## NbWCrMn (F4̄3m, No. 216)
r²SCAN results
DOS(E_F) (with SOC): 0.34 per eV per atom
E_coh with spin-orbit coupling: 5.05 eV per atom

## ZnInSn₂ (P4/mmm, No. 123)
r²SCAN results
DOS(E_F) (with SOC): 0.47 per eV per atom

## PdPt₃Zn₇ (Cmcm, No. 63)
r²SCAN results
DOS(E_F) (with SOC): 0.26 per eV per atom

## MnRh₂IrO₈ (Cmmm, No. 65)
r²SCAN+U results
DOS(E_F) (with SOC): 0.38 per eV per atom

## Ti₃TaSn₂ (P3̄m1, No. 164)
r²SCAN results
DOS(E_F) (with SOC): 0.56 per eV per atom

## TaMnFeAl (F4̄3m, No. 216)
r²SCAN results
DOS(E_F) (with SOC): 0.42 per eV per atom
E_coh with spin-orbit coupling: 4.93 eV per atom

## SrSc₂Pt₂ (I4/mmm, No. 139)
r²SCAN results
DOS(E_F) (with SOC): 0.47 per eV per atom

## AgVI₄ (C2/m, No. 12)
r²SCAN+U+rVV10 results
DOS(E_F) (with SOC): 0.62 per eV per atom

## protactinium dicarbide (I4/mmm, No. 139)
r²SCAN results
DOS(E_F) (with SOC): 0.80 per eV per atom

## Ba₂Au₆ZnSn (C2/m, No. 12)
r²SCAN results
DOS(E_F) (with SOC): 0.31 per eV per atom

## CaIrAlSi₂ (I4̄m2, No. 119)
r²SCAN results
DOS(E_F) (with SOC): 0.26 per eV per atom
E_coh with spin-orbit coupling: 4.96 eV per atom

## AcPt₂Pb (Pmma, No. 51)
r²SCAN results
DOS(E_F) (with SOC): 0.36 per eV per atom